{"compound": "hydrogenated amorphous SiCN with 39 atomic percent hydrogen (simulated as Si36N22C28H54)", "system": "reaction Si-CH3 + CH3OH → Si-OCH3 + CH4 of one molecule with one Si-CH3 bond, mean from a sample of 3 typical bonds", "method": "r2SCAN+rVV10", "remark": "barely checked against measurements; the glass is a bond-switching model; probably about 0.2 eV too low, to judge by coupled cluster on molecules", "transition state energy ETS (referenced to the free gas and pristine glass) [eV]": 1.78, "barrier to reaction from the molecule's energetically most favourable state beside the bond [eV]": 2.41}
{"compound": "the reaction CHNH* → CH* + NH* on Si-terminated tetragonal MoSi2(112)", "method": "rev-vdW-DF2", "carbon-nitrogen distance in the activated complex (bond being broken) [Å]": 1.83, "imaginary frequency of the transition state (magnitude, rigid slab) [cm⁻¹]": 504, "net Bader charge of the adsorbate at the transition state [e]": -2.11, "ZPVE correction to the forward barrier height [eV]": -0.06}